DFT results

| compound | system | theory | remark | enthalpy of mixing from the two-dimensional end members ZrTe2 and ZrS2 of the same structure type [meV per atom] |
|---|---|---|---|---|
| Zr3Te4S2 | freestanding sheet | DFT (PBEsol) | doubtful: the cell and its end members may not have kept one structure | 9.598 |